Calculated properties

According to r2SCAN-D4//ωB97X-D3(BJ), the gas-phase dissociative ionization e⁻ + MgH(NEt2) → MgH + NEt2⁺ (rearranged) + 2 e⁻ (remark: not checked against measurements) has a thermochemical onset at 0 K of 8.05 eV. According to ωB97M-V/SMD//B3LYP-D4, H3PO4-mediated Si–O bond scission in the SiO2 model cluster SiF3-OSi(OH)3 in water (1 further explicit water, etchant at 1 mol/L, associative path) (remark: this method missed its lab check) has a ΔE_elec of the reactant complex vs. separated reactants of -55.7 kJ mol⁻¹, an Eel(INT1, adduct) − Eel(separated reactants) of -62.7 kJ mol⁻¹, an Eel(TS2, Si–O forming) − Eel(separated reactants) of -42.1 kJ mol⁻¹, an electronic energy of the second intermediate (adduct) relative to the isolated reactants of -52.6 kJ mol⁻¹, a ΔE(TS3, H transfer) relative to isolated reactants of -37.3 kJ mol⁻¹ and a relative electronic energy of intermediate 3 (adduct, separated reactants as zero) of -42.6 kJ mol⁻¹. At the HSE06 level, a defect pair of a substitutional hafnium impurity at the lanthanum site and a substitutional zirconium impurity at the lanthanum site in hexagonal La2O3 (space group No. 164) (charge +1, spin 1/2, about Cs symmetry, nucleus: O with 1 Zr at 2.05 Å and 3 La at 2.44 to 2.80 Å, part of the defect, 2.05 Å from the atom with the most spin) (remark: this charge is never the stable one) shows an isotropic ¹⁷O hyperfine constant A_iso of -10.8 MHz, an axial component of the ¹⁷O hyperfine tensor, (A∥ − A_iso)/2 of -1.44 MHz, a ¹⁷O quadrupole coupling constant of 0.82 MHz, a nuclear quadrupole coupling asymmetry η of 0.82, a Voronoi spin population of the atom of 0.013 electrons and an integrated s spin density inside the atomic PAW sphere of 0.001 electrons. At the LDA level, Pca21-phase HfO2 doped with 3.12% Al and 3.12% Sc (cation-site basis) and containing 1.56% compensating O vacancies (O-site basis) (stress-free, one quasi-random Hf30AlScO63 cell, single domain, axis 1 the long one and 3 along the polarization as counted from fluorite) (remark: not checked against measurements) shows a stiffness coefficient C44 of 91 GPa, a stiffness coefficient C55 of 87 GPa and a stiffness coefficient C66 of 133 GPa. According to HSE06, a Si dangling bond (backed by one Ge, one O and one Si) near the interface of SiO2 on Si0.5Ge0.5(001) strained to Si (0.7 Å into the Si0.5Ge0.5 from interface 2, total charge 0, reaction: Si-H + HF → Si-F + H2) (remark: one path at one site in one model; the products have a lower arrangement; not checked against measurements) has an E_final − [E(isolated neutral passivated site) + E(HF, gas)] of -0.11 eV. According to PBEsol ΔSCF on r2SCAN+rVV10 geometries, a C atom (in C9H16HfN2; bonded to H, 2 C and Hf; one of 5 alike) of the adsorbed product of the step O-Hf(C5H5)(NMe2)2* + H → O-Hf(C5H5)(NMe2)(NMeCH2)* + H2 (earlier: HfCp(NMe2)3 binds at O-H and loses NMe2 as HNMe2) on α-cristobalite SiO2(101) surface with 4.9 single silanol groups per nm² (coverage 0.61 per nm²) (remark: not checked against measurements; the product may have lower forms) has a C 1s core-level shift (CLS) referenced to the C atom with H, 2 C and Hf neighbors in an isolated HfCp(NMe2)3 molecule of 0.16 eV. At the PBEsol level, the band of the O-H stretch of OH bonded to Hf and two Zr (one mode per cell) at the reacting site after the step O-H* + O-HfCl3* → (O)2HfCl2* + HCl (earlier: HfCl4 binds at O-H and loses Cl as HCl) on hydroxylated monoclinic ZrO2(-111), with 4.5 bridging OH per nm² (1.3 nm² cell) (remark: such values missed their lab check in r2SCAN+rVV10; the product may have lower forms) shows a vibrational frequency in the harmonic approximation of 3617 cm-1. At the r2SCAN+rVV10//rev-vdW-DF2 level, the bond scission step SiH3Cl* → SiH2Cl* + H* on the Ni/Si-terminated (111) facet of NiSi at an initial coverage of 6.9 Cl* per nm² (1.16 nm² cell) (remark: the same calculation in rev-vdW-DF2 missed its lab check on clean surfaces' barriers; the clean surface's value is doubtful; it binds differently on the clean surface) shows a change in apparent activation energy relative to the clean surface, both measured from the gas phase of 0.41 eV. At the r2SCAN level, oxygen vacancy near the a-La2O3/a-HfO2 interface (5.4 Å into the amorphous HfO2 from interface 1, at a site bonded to 3 Hf, Fermi level at the VBM of amorphous La2O3, against O2 molecules) (remark: one site in one model; not converged with the cell's size; a lower structure may be missing; not checked against measurements) shows an E_f (q = +2) of -0.13 eV. According to r2SCAN + T-matrix and Boltzmann transport, interstitial Pt in beta-Si3N4 (space group P63/m) (neutral, 1e20 defects/cm³, averaged over directions) (remark: this method missed its lab check; may not be converged in the phonon mesh; the change in the bonds probably reaches beyond the atoms calculated; this method makes the pure crystal's conductivity far too high) has a κ_lat at 300 K with defect-induced IFC changes alone (defect mass set to zero) of 129 W/(m·K). At the r2SCAN level, an O atom (bonded to 1 In and 2 Ga; 2.67 Å from the defect) at an O vacancy holding two H (charge 0; as two H on metals; the missing O was bonded to 1 In and 2 Zn; nearest metals Zn at 2.0 Å, In at 2.0 Å, Zn at 2.3 Å, In at 3.2 Å and Ga at 3.5 Å) in non-crystalline In–Ga–Zn oxide with [In]:[Ga]:[Zn] = 3:1:2 (remark: not checked against measurements; a learned potential made the glass; with the core hole its sign may differ) shows an O 1s XPS binding energy shift (initial-state approximation) referenced to the mean of all O sites in the defect-free film of 0.01 eV and an initial-state oxygen 1s core-electron binding energy minus that of the same atom without the defect of -0.14 eV. At the G0W0@ωB97X-D3(BJ)//ωB97X-D3(BJ) level, gaseous SbH2(iPr) (name: dihydrido(isopropyl)antimony) (remark: not checked against measurements) shows an ionisation energy of occupied level 8, counted from the highest, degenerate levels grouped of 15.6 eV, an ionisation energy of occupied level 9, counted from the highest, degenerate levels grouped of 17.8 eV, an ionisation energy of occupied level 10, counted from the highest, degenerate levels grouped of 19.5 eV, an ionisation energy of occupied level 11, counted from the highest, degenerate levels grouped of 22.4 eV and an ionisation energy of occupied level 12, counted from the highest, degenerate levels grouped of 24.9 eV. At the HSE06 ΔSCF on r2SCAN+rVV10 geometries level, an O atom (bonded to C, and to Ga of the surface) of intact adsorbed CoCp(CO)2 on bare (10-10) face of GaN (coverage 1.01 per nm²) (remark: its lab check passed, but had no case like this) shows an O 1s BE (vs. E_vac of the adsorbate-free surface, one-point calibration to experiment) of 536.71 eV. At the LAK on r2SCAN geometries level, an H on metal at an O vacancy holding one H (charge -1; with two electrons trapped on metals) in amorphous ternary oxide containing gallium and zinc in a mole ratio of 1 to 5 (remark: such values missed their lab check, which had only other elements; a learned potential made the glass; some sites may ionize in a larger cell; some sites aren't minima in HSE06; most sites are probably less stable than at charge +1) shows an avg. absolute ²H QCC (C_Q, 25 sites) of 0.056 MHz, a smallest absolute ²H quadrupole coupling constant C_Q among 25 sites of 0.030 MHz, a maximum magnitude of the ²H quadrupolar coupling constant C_Q over 25 sites of 0.099 MHz, a SD (1σ) of abs(C_Q) for ²H over 25 sites of 0.018 MHz, a mean magnitude of the nuclear quadrupole coupling constant C_Q of ²H over the 5 sites bonded to 1 Ga and 1 Zn of 0.073 MHz and a mean ²H abs(C_Q), 12 sites bonded to 2 Zn of 0.056 MHz. At the r2SCAN level, Mg solute atom at the Σ9 (114) symmetric tilt grain boundary about the [1-10] axis in body-centred cubic W (one solute atom per 0.85 nm²) (remark: not checked against measurements) shows an E(solute at its as-cleaved free-surface site) − E(solute on a substitutional site in bulk W) of -2.44 eV. At the PBE0-D3(BJ) on r2SCAN+rVV10 geometries level, the reaction B-O + CH3OH → B-OCH3 + H-O of one molecule with one B-O bond in borophosphosilicate glass with three B and two P to 14 Si (modelled as Si28B6P4O75) (mean over 3 typical bonds) (remark: barely checked against measurements; the glass is a bond-switching model; probably about 0.2 eV too low, to judge by coupled cluster on molecules; at some sites the attacked bond doesn't fully break; at some sites the energy may include a settling of the glass) shows a saddle-point energy (isolated molecule + pristine glass taken as zero) of 1.32 eV. According to r2SCAN, Cl_i migration in N1 W1 (space group No. 221) (at rest Cl takes a site of N and pushes that atom out, at the highest saddle for diffusion in three dimensions, Cl next to 3 N and 2 W) has a shortest chlorine-nitrogen distance of 1.83 Å, a shortest chlorine-tungsten distance of 2.36 Å and a separation of the chlorine atom from the closest ideal Cl-neighboring nitrogen lattice site of 1.17 Å. At the r2SCAN+rVV10//rev-vdW-DF2 level, the step in which adsorbed CHCHCCHO and adsorbed O react to give adsorbed CHCHCCO and adsorbed OH on Ir(100) (remark: the same calculation in rev-vdW-DF2 missed its lab check) shows an Ea relative to separately adsorbed reactants of 1.73 eV. At the r2SCAN level, an O atom (bonded to 3 In and 1 Ga at 1.85 to 2.31 Å) in non-crystalline In–Ga–Zn oxide with [In]:[Ga]:[Zn] = 10:1:1 (defect-free, quenched sample 5) (remark: such values missed their lab check; a learned potential made the glass) shows a NQCC C_Q for ¹⁷O of -2.85 MHz and an asymmetry parameter of the nuclear quadrupole interaction of 0.20. According to r2SCAN+rVV10, adsorbed CHF3 on the hydroxylated (001) surface of monoclinic HfO2, with 7.6 bridging OH groups per nm² (coverage 0.95 per nm², intact) has an adsorbate charge state from Bader charge analysis (net charge, electron gain negative) of -0.01 e and an adsorption-induced vacuum level shift of -0.09 eV. At the LAK on r2SCAN geometries level, an O atom (neighbours Zn at 1.94 Å (which has 4 O), Zn at 2.02 Å (4 O), In at 2.17 Å (6 O), In at 2.47 Å (4 O); 3.9 Å from the defect) at an O vacancy holding one H (charge -1; as H on metal; the missing O was bonded to 1 In and 2 Zn; nearest metals Zn at 1.7 Å, In at 1.9 Å, Zn at 2.0 Å, Zn at 3.1 Å and Zn at 3.4 Å) in amorphous ternary oxide containing indium and zinc in a mole ratio of 1 to 1 (remark: such values missed their lab check; a learned potential made the glass; it may ionize in a larger cell; metals trap two of the electrons, and in HSE06 such forms are almost never as stable as charge +1) shows a NQCC C_Q for ¹⁷O of -2.39 MHz and an asymmetry parameter of the nuclear quadrupole interaction of 0.65. According to HSE06, Ga_As near the pseudomorphic In0.5Ga0.5As/InP(001) heterointerface (6.7 Å into the In0.5Ga0.5As from interface 1, at a site bonded to 2 Ga + 2 In, Fermi level at the VBM of In0.5Ga0.5As, against α-Ga and grey As) (remark: one site in one model; a hybrid's energy for a metal is a doubtful reference; not checked against measurements) has an E_f (q = 0) of 2.23 eV, an E_f (q = -1) of 2.68 eV and an E_f (q = -2) of 3.44 eV. According to r2SCAN, an O atom (bonded to 2 Ga and 2 Zn; 3.61 Å from the defect) at an O vacancy (charge +2; the missing O was bonded to 3 Ga; nearest metals Ga at 2.0 Å, Ga at 2.2 Å, Ga at 2.2 Å, Ga at 3.1 Å and Ga at 3.6 Å) in amorphous ternary oxide containing gallium and zinc in a mole ratio of 5 to 1 (remark: not checked against measurements; a learned potential made the glass; without the cell's charged background, about 0.2 eV higher per unit of positive charge; with the core hole its sign may differ) has an O 1s XPS binding energy shift (initial-state approximation) referenced to the mean of all O sites in the defect-free film of 0.69 eV and an initial-state oxygen 1s core-electron binding energy minus that of the same atom without the defect of 0.56 eV. At the HSE06 (partly with r2SCAN force constants) + T-matrix and Boltzmann transport level, Ti on C's site in 3C-SiC (space group F-43m) (charge +1, 1 unpaired electron, Ti relaxed off the site, like an interstitial beside a vacancy, no free-carrier scattering, 1e20 defects/cm³) (remark: the same calculation in r2SCAN missed its lab check on dopants that give free carriers; the defect's scattering is probably a little low; leaves out scattering by the defect's spin or reorientation; may not be converged in the phonon mesh; from a small supercell, whose images affect the defect strongly) shows a reduction in lattice thermal conductivity at 300 K of 65 % and an excess thermal resistivity at 300 K of 3.4 m K/kW.